First-principles data

formula	space group	system	functional	remark	lowest antisite pair formation energy [eV]
MnFeAl4	P4/mmm	-	r²SCAN	-	0.31
RaAg	P63/mmc	-	r2SCAN+rVV10	another defect is cheaper	2.88
copper aluminum ditelluride	I-42d	elements: metals	GGA-PBEsol	-	0.88
La3CoZn	C2/m	-	r²SCAN	another defect is cheaper	0.66